DFT results

Mn substituted on the Co site at the CoSi2 (fluorite) Σ3 (112)[1-10] symmetric tilt boundary, 2.89 solute atoms per nm²; LDA + Landauer transport (remark: the same calculation in r2SCAN missed its lab check on pure metals' clean boundaries; the solute changed the boundary's structure; what a magnetic solute adds depends strongly on the functional; may not be converged); spin-up specific resistance: 4.08 fΩ m²; specific resistance of the spin-down channel: 4.56 fΩ m²